With LDA, we obtain for tetragonal HfO2 (P42/nmc) (lattice-matched to the polar phase's (001) plane under 0% biaxial strain, in its own preferred orientation by energy) (remark: the same calculation in r2SCAN+rVV10 missed its lab check) a ΔE vs. polar Pca21 film of 76.8 meV per formula unit.